AgBi in P6_3/mmc / r²SCAN+rVV10 / interband ε_2 at 0.5 eV: 67 / interband ε_2 at 0.75 eV: 43 / interband ε_2 at 1 eV: 30 / interband ε_2 at 1.25 eV: 18 / interband ε_2 at 1.5 eV: 13 / interband ε_2 at 2 eV: 9.1
Ca2Rh3PdGa4 in P-4m2 / r2SCAN meta-GGA / interband ε_2 at 0.5 eV: 72 / interband ε_2 at 0.75 eV: 67 / interband ε_2 at 1 eV: 44 / interband ε_2 at 1.25 eV: 35 / interband ε_2 at 1.5 eV: 26 / interband ε_2 at 2 eV: 15
ScAgZnSn in Pmmm / r2SCAN meta-GGA / interband ε_2 at 3 eV: 12 / interband ε_2 at 5 eV: 8.3
Ca2ZnAl in P4/mmm / r2SCAN meta-GGA / interband ε_2 at 0.5 eV: 81 / interband ε_2 at 0.75 eV: 29 / interband ε_2 at 1 eV: 11 / interband ε_2 at 1.25 eV: 7.6 / interband ε_2 at 1.5 eV: 9.0 / interband ε_2 at 2 eV: 12
Tb3Ni7B2 in P6_3/mmc / r2SCAN meta-GGA / interband ε_2 at 3 eV: 14 / interband ε_2 at 5 eV: 6.9
trinickel phosphide in Pnma / r2SCAN meta-GGA / interband ε_2 at 0.5 eV: 67 / interband ε_2 at 0.75 eV: 51 / interband ε_2 at 1 eV: 37 / interband ε_2 at 1.25 eV: 30 / interband ε_2 at 1.5 eV: 27 / interband ε_2 at 2 eV: 16
Y2RhB10 in Pbam / r2SCAN meta-GGA / interband ε_2 at 0.5 eV: 17 / interband ε_2 at 0.75 eV: 13 / interband ε_2 at 1 eV: 12 / interband ε_2 at 1.25 eV: 9.7 / interband ε_2 at 1.5 eV: 11 / interband ε_2 at 2 eV: 12
CoAl6Si2 in P-62m / r2SCAN meta-GGA / interband ε_2 at 0.5 eV: 34 / interband ε_2 at 0.75 eV: 47 / interband ε_2 at 1 eV: 32 / interband ε_2 at 1.25 eV: 24 / interband ε_2 at 1.5 eV: 34 / interband ε_2 at 2 eV: 41